| compound | symmetry | theory | result |
|---|---|---|---|
| CdCa$_{2}$Sb$_{2}$ | Pnma, orthorhombic | r2SCAN+rVV10 | minimum Cd–Sb interatomic distance 2.83 Å; minimum Ca–Sb interatomic distance 3.13 Å |
| CoNiSe$_{4}$ | P2$_{1}$/c, monoclinic | r²SCAN | shortest Se–Se bond length 2.40 Å; minimum Co–Se interatomic distance 2.42 Å; minimum Ni–Se interatomic distance 2.52 Å |
| AlGa$_{2}$RuBa | P4/mmm, tetragonal | r²SCAN | minimum Ru–Al interatomic distance 2.40 Å; minimum Ru–Ga interatomic distance 2.42 Å; minimum Ba–Ga interatomic distance 3.41 Å |
| Zn$_{5}$PtSc$_{6}$ | Cmmm, orthorhombic | r²SCAN | minimum Sc–Pt interatomic distance 2.84 Å; minimum Sc–Zn interatomic distance 2.84 Å |
| Sb$_{2}$O$_{8}$STe | P-1, triclinic | r²SCAN | minimum S–O interatomic distance 1.46 Å; minimum Te–O interatomic distance 1.89 Å; minimum Sb–O interatomic distance 1.96 Å |
| Sr2Au2SbP | P-6m2 | r2SCAN+rVV10 | minimum Au–P interatomic distance 2.62 Å; minimum Au–Sb interatomic distance 2.62 Å; minimum Sr–Au interatomic distance 3.31 Å |
| PtRu | Pmmn, orthorhombic | r²SCAN | minimum Ru–Pt interatomic distance 2.65 Å |
| DySm$_{2}$Li$_{3}$Se$_{6}$ | C2/m, monoclinic | r²SCAN | minimum Li–Se interatomic distance 2.83 Å; minimum Dy–Se interatomic distance 2.86 Å; minimum Sm–Se interatomic distance 2.91 Å |
| Zn$_{4}$Ca$_{2}$Ge$_{3}$Si | P-4m2, tetragonal | r²SCAN | minimum Zn–Ge interatomic distance 2.42 Å; minimum Zn–Si interatomic distance 2.54 Å; minimum Ca–Ge interatomic distance 3.21 Å |
| KSe$_{2}$Br$_{4}$ | P1, triclinic | r2SCAN+rVV10 | shortest Se–Se bond length 2.25 Å; minimum Se–Br interatomic distance 2.41 Å; minimum K–Br interatomic distance 3.14 Å |
| Hf3Zr3CuSb2 | P-62m | r²SCAN | minimum Zr–Cu interatomic distance 2.64 Å; minimum Zr–Sb interatomic distance 2.97 Å; minimum Hf–Sb interatomic distance 3.00 Å |
| ZnLa$_{2}$Ge$_{3}$ | Pmm2, orthorhombic | r²SCAN | minimum Zn–Ge interatomic distance 2.44 Å; shortest Ge–Ge bond length 2.48 Å; minimum La–Ge interatomic distance 3.25 Å |
| CuLaCaSe$_{3}$ | Pnma, orthorhombic | r2SCAN+rVV10 | minimum Cu–Se interatomic distance 2.41 Å; minimum La–Se interatomic distance 3.00 Å; minimum Ca–Se interatomic distance 3.01 Å |
| AgIrCa$_{2}$C | P4/mmm, tetragonal | r²SCAN | minimum Ir–C interatomic distance 1.91 Å; minimum Ca–C interatomic distance 2.57 Å; minimum Ca–Ag interatomic distance 3.20 Å |
| Mo$_{3}$Pu$_{2}$Si$_{4}$ | P2$_{1}$/c, monoclinic | r²SCAN | shortest Si–Si bond length 2.52 Å; minimum Mo–Si interatomic distance 2.53 Å; minimum Pu–Si interatomic distance 2.82 Å |
| CoCaGe$_{2}$ | Cmcm, orthorhombic | r²SCAN | minimum Co–Ge interatomic distance 2.27 Å; minimum Ca–Ge interatomic distance 3.11 Å |
| Zr$_{2}$MnK$_{3}$S$_{6}$ | C2/m, monoclinic | r²SCAN | minimum Zr–S interatomic distance 2.61 Å; minimum Mn–S interatomic distance 2.64 Å; minimum K–S interatomic distance 3.11 Å |
| Sr2IrO3 | Immm | r²SCAN | minimum Ir–O interatomic distance 1.91 Å; minimum Sr–O interatomic distance 2.46 Å |
| Fr3AlF6 | Fm-3m | r²SCAN | minimum Al–F interatomic distance 1.82 Å; minimum Fr–F interatomic distance 2.90 Å |
| Al$_{4}$Au$_{4}$Ba | I4/m, tetragonal | r²SCAN | minimum Au–Al interatomic distance 2.56 Å; minimum Ba–Au interatomic distance 3.43 Å |
| Ir$_{4}$RhNb | Cmmm, orthorhombic | r²SCAN | shortest Ir–Ir bond length 2.69 Å; minimum Nb–Ir interatomic distance 2.71 Å; minimum Rh–Ir interatomic distance 2.71 Å |
| Nb12AuAl3 | Pmmm | r²SCAN | shortest Nb–Nb bond length 2.54 Å; minimum Nb–Al interatomic distance 2.88 Å; minimum Nb–Au interatomic distance 2.90 Å |
| Al$_{9}$Cu$_{2}$Sr$_{3}$ | Immm, orthorhombic | r²SCAN | minimum Cu–Al interatomic distance 2.52 Å; shortest Al–Al bond length 2.70 Å; minimum Sr–Al interatomic distance 3.24 Å |
| CrNi$_{3}$Se$_{2}$S$_{2}$ | Cmm2, orthorhombic | r²SCAN | minimum Cr–S interatomic distance 2.16 Å; minimum Ni–S interatomic distance 2.19 Å; minimum Cr–Se interatomic distance 2.30 Å |
| L21 GaCo$_{2}$Sc | - | r²SCAN | minimum Co–Ga interatomic distance 2.58 Å; minimum Sc–Co interatomic distance 2.58 Å |
| Zn$_{16}$CuZr$_{2}$ | R3m, rhombohedral | r²SCAN | shortest Zn–Zn bond length 2.46 Å; minimum Cu–Zn interatomic distance 2.55 Å; minimum Zr–Cu interatomic distance 2.96 Å; minimum Zr–Zn interatomic distance 2.98 Å |
| SnMgP$_{2}$O$_{7}$ | P2$_{1}$/c, monoclinic | r²SCAN | minimum P–O interatomic distance 1.51 Å; minimum Mg–O interatomic distance 2.00 Å; minimum Sn–O interatomic distance 2.20 Å |
| Ca3CuSi3 | C2/m | r²SCAN | shortest Si–Si bond length 2.42 Å; minimum Cu–Si interatomic distance 2.51 Å; minimum Ca–Si interatomic distance 3.00 Å |
| ZrAuRbS$_{3}$ | P2$_{1}$/m, monoclinic | r2SCAN+rVV10 | minimum Au–S interatomic distance 2.43 Å; minimum Zr–S interatomic distance 2.54 Å; minimum Rb–S interatomic distance 3.24 Å |
| Sc2Tl | P63/mmc | r²SCAN | minimum Sc–Tl interatomic distance 2.91 Å; shortest Sc–Sc bond length 3.14 Å |
| PuPaS$_{3}$ | Pnma, orthorhombic | r²SCAN | minimum Pa–S interatomic distance 2.76 Å; minimum Pu–S interatomic distance 2.81 Å |
| C$_{30}$H$_{22}$Cl$_{4}$CuN$_{8}$O$_{4}$ | P-1, triclinic | r2SCAN+rVV10 | minimum Cu–O interatomic distance 1.97 Å |